{"formula": "LiYMg18Se20", "sg": "P3m1", "xc": "r2SCAN+rVV10", "ΔHf [eV per atom]": -1.50}
{"formula": "cubic AlZn₃Se₄", "sg": "No. 215", "xc": "DFT-r2SCAN", "ΔHf [eV per atom]": -0.67}
{"formula": "SrLaC4", "sg": "P2/c", "xc": "DFT-r2SCAN", "ΔHf [eV per atom]": -0.19}
{"formula": "rhombohedral Mo₂VC₂", "sg": "No. 166", "xc": "DFT-r2SCAN", "ΔHf [eV per atom]": -0.25}
{"formula": "cubic Be₃Co₄Ti", "sg": "No. 229", "xc": "DFT-r2SCAN", "ΔHf [eV per atom]": -0.19}
{"formula": "half-Heusler ZrNiGe", "sg": "F-43m", "xc": "DFT-r2SCAN", "ΔHf [eV per atom]": -0.85}
{"formula": "cubic CuLi₂P", "sg": "No. 216", "xc": "r2SCAN+rVV10", "ΔHf [eV per atom]": -0.55}
{"formula": "tetragonal AlCo₄Fe₅", "sg": "No. 123", "xc": "DFT-r2SCAN", "ΔHf [eV per atom]": -0.24}
{"formula": "tetragonal Hg₂Pt₅Ti", "sg": "No. 123", "xc": "DFT-r2SCAN", "ΔHf [eV per atom]": -0.47}
{"formula": "hexagonal TaZr₂B₆", "sg": "No. 191", "xc": "DFT-r2SCAN", "ΔHf [eV per atom]": -0.95}
{"formula": "zinc-blende boron nitride", "observed": "formation enthalpy = -266.1 kJ/mol (cubic (c-BN), 298 K)", "xc": "r2SCAN+rVV10", "ΔHf [eV per atom]": -1.39}
{"formula": "rhombohedral Bi₆TeO₁₂", "sg": "No. 148", "xc": "DFT-r2SCAN", "ΔHf [eV per atom]": -1.28}
{"formula": "trigonal InBeAsTe", "sg": "No. 156", "xc": "r2SCAN+rVV10", "ΔHf [eV per atom]": -0.37}
{"formula": "NbRuSn", "sg": "F-43m", "xc": "DFT-r2SCAN", "ΔHf [eV per atom]": -0.19}
{"formula": "triclinic K₂Cu₃Se₄O₁₂", "sg": "No. 2", "xc": "r2SCAN+U", "ΔHf [eV per atom]": -1.12}
{"formula": "FeAsP", "sg": "Pmn21", "xc": "DFT-r2SCAN", "ΔHf [eV per atom]": -0.27}
{"formula": "rhombohedral Lu₂Li₂CO₂", "sg": "No. 166", "xc": "DFT-r2SCAN", "ΔHf [eV per atom]": -1.98}
{"formula": "trigonal Ga₂InScS₆", "sg": "No. 144", "xc": "DFT-r2SCAN", "ΔHf [eV per atom]": -1.10}
{"formula": "orthorhombic MgB₂S₄", "sg": "No. 74", "xc": "DFT-r2SCAN", "ΔHf [eV per atom]": -0.69}
{"formula": "monoclinic CrCaP₂O₇", "sg": "No. 14", "xc": "r2SCAN+U", "ΔHf [eV per atom]": -2.72}
{"formula": "monoclinic Ga₂PtO₅", "sg": "No. 12", "xc": "DFT-HSE06", "ΔHf [eV per atom]": -1.40}
{"formula": "orthorhombic SnAl₂Sb₂", "sg": "No. 62", "xc": "HSE06+D3", "ΔHf [eV per atom]": -0.10}
{"formula": "tetragonal Ga₂Se₅", "sg": "No. 87", "xc": "HSEsol", "ΔHf [eV per atom]": -0.46}
{"formula": "monoclinic Sn₂AlF₇", "sg": "No. 12", "xc": "DFT-r2SCAN", "ΔHf [eV per atom]": -2.96}
{"formula": "KCuSb2Te4", "sg": "R3m", "xc": "r2SCANh", "ΔHf [eV per atom]": -0.33}
{"formula": "tetragonal V₃B₇O₁₂NI", "sg": "No. 120", "xc": "r2SCAN+U", "ΔHf [eV per atom]": -2.35}
{"formula": "hexagonal Ru₃Hf₃GeAs₂", "sg": "No. 189", "xc": "DFT-r2SCAN", "ΔHf [eV per atom]": -0.86}
{"formula": "Li8Ag4BiSb3", "sg": "P-43m", "xc": "DFT-r2SCAN", "ΔHf [eV per atom]": -0.47}
{"formula": "cubic TiSi₃₁C₃₂", "sg": "No. 215", "xc": "DFT-HSE06", "ΔHf [eV per atom]": -0.26}
{"formula": "hexagonal Tl₄Ir₇Pr₂₃", "sg": "No. 186", "xc": "DFT-r2SCAN", "ΔHf [eV per atom]": -0.53}
{"formula": "tetragonal Al₃Co₄Fe", "sg": "No. 123", "xc": "DFT-r2SCAN", "ΔHf [eV per atom]": -0.45}
{"formula": "hexagonal AlLiB₄", "sg": "No. 191", "xc": "DFT-r2SCAN", "ΔHf [eV per atom]": -0.15}